DFT results

Within HSE06@PBE, Cd3ZnSe4 (space group Pm) (at 2 GPa) is found to have a calculated VBM–CBM gap of 1.66 eV.
Within WC, HfMoN2 (space group P-6) (+2% uniaxial strain along [0001]) is found to have a calculated VBM–CBM gap of 0.00 eV.